Simulation summary

rev-vdW-DF2 run on cyclo[CH(SiH3)CHCHCHCH]_ads → Cp_ads + SiH3_ads on PtSi(011) (Si termination, b < a < c) finished: Si-C bond length in the transition state (breaking bond) = 2.08 Å, magnitude of the TS imaginary frequency with the slab atoms held fixed = 122 cm⁻¹, Q_ads^TS (Bader, net) = -0.10 e, ZPE correction to Ea,fwd = -0.07 eV
rev-vdW-DF2 run on formation of Si(CH3)(OC(CH3)(CHC(CH3)(O)))* and CH3* from Si(CH3)2(OC(CH3)(CHC(CH3)(O)))* on the Ir(111) slab finished: Si-C bond length in the transition state (breaking bond) = 2.05 Å, magnitude of the TS imaginary frequency with the slab atoms held fixed = 102 cm⁻¹, Q_ads^TS (Bader, net) = 0.31 e, ZPE correction to Ea,fwd = -0.04 eV
rev-vdW-DF2 run on cyclo[CH(SiCl)CHCHCHCH]_ads → Cp_ads + SiCl_ads on IrSi(011) (Si termination, b < a < c) finished: Si-C bond length in the transition state (breaking bond) = 2.46 Å, magnitude of the TS imaginary frequency with the slab atoms held fixed = 90 cm⁻¹, Q_ads^TS (Bader, net) = -0.40 e, ZPE correction to Ea,fwd = -0.06 eV
rev-vdW-DF2 run on surface reaction cyclo[CH(SiI)CHCHCHCH](ads) → Cp(ads) + SiI(ads) on δ-Ni2Si(100) with Ni termination (b < a < c setting) finished: Si-C bond length in the transition state (breaking bond) = 2.79 Å, magnitude of the TS imaginary frequency with the slab atoms held fixed = 151 cm⁻¹, Q_ads^TS (Bader, net) = -0.27 e, ZPE correction to Ea,fwd = -0.07 eV